Computed values

Ag1 O3 Ta1 (R3̄c, No. 167) by r²SCAN -> D_calc 9.23 g/cm³, energy relative to competing phases -1 meV per atom, atomisation energy per atom 6.10 eV/atom; vs experiment: Ag1 O3 Ta1 (perovskite type): density 9.244 g/cm³ (X-ray cell volume)